Simulation summary

1. H4Pb2CuO4Br2 (P4mm), on the lattice of H4Pb2CuO4Cl2: r²SCAN reflectance at 589 nm 14.00 %, refractive index at 589 nm 2.196, extinction coefficient at 589 nm 0.007, refractive index at 193 nm 2.277, extinction coefficient at 193 nm 1.337